{"compound": "reaction Ni(CH2CHCH2)2(g) + 4 SiH4(g) → NiSi2(s) + 2 SiH3CH2CHCH2(g) + 5 H2(g)", "method": "r2SCAN+rVV10//rev-vdW-DF2", "remark": "this method missed its lab check, putting depositions too far uphill", "electronic reaction energy [eV]": -2.70, "reaction free energy with each gas at 1 bar (200 °C) [eV]": -3.87, "reaction free energy with each gas at 1 bar (300 °C) [eV]": -4.10, "reaction free energy with each gas at 1 bar (400 °C) [eV]": -4.34}